* Y₂AuCu (space group P4/mmm): r2SCAN+D3(BJ)-ATM enthalpy of formation -0.59 eV atom⁻¹
* CaPt3P (space group I4mm): DFT-HSE06 enthalpy of formation -0.98 eV atom⁻¹
* NaGeH3 (space group P21/m): SG4 enthalpy of formation -0.01 eV atom⁻¹
* HfTi₃Ga₂N₂ (space group P3m1): optPBE-vdW (remark: doubtful: it includes the strain energy of another functional's geometry) enthalpy of formation -1.22 eV atom⁻¹
* Ta2WMo (space group F-43m): DFT-HSE06 enthalpy of formation -0.08 eV atom⁻¹
* MoSe₂ (space group Pa3̄): AM05 (remark: doubtful: it includes the strain energy of another functional's geometry) enthalpy of formation -0.11 eV atom⁻¹; vs experiment: MoSe2 (P63/mmc): formation enthalpy = -234.4 kJ/mol (298 K, fluorine combustion calorimetry)
* Cd₄Zn₂SeS₃Te₂ (space group C2): r2SCAN+D4 enthalpy of formation -0.72 eV atom⁻¹
* Pb₃CdSSe₃ (space group Cm): DFT-PBEsol enthalpy of formation -0.52 eV atom⁻¹
* V₂W₂C₃ (space group Imm2): DFT-PBEsol enthalpy of formation -0.28 eV atom⁻¹
* GaGeSb (space group R-3m): DFT-PBEsol enthalpy of formation 0.00 eV atom⁻¹
* K₂CsOBr (space group P4/mmm): DFT-r2SCAN enthalpy of formation -1.51 eV atom⁻¹
* Hf2ZrS4Te2 (space group P3m1): DFT (LDA) enthalpy of formation -1.54 eV atom⁻¹